Computed values

1. LiHg2S2I (Cmc21): r2SCAN DOS effective mass md* for holes 0.893 m0, separation ΔE between the top valence band and the next lower band at the hole band edge 0.15 eV
2. Cs2TlScCl6 (Fm-3m): r2SCAN DOS effective mass md* for holes 1.944 m0, separation ΔE between the top valence band and the next lower band at the hole band edge 0.93 eV, heavier-to-lighter carrier mean effective mass ratio 9.23, mean effective mass m* of the heavier charge carrier 7.72 m0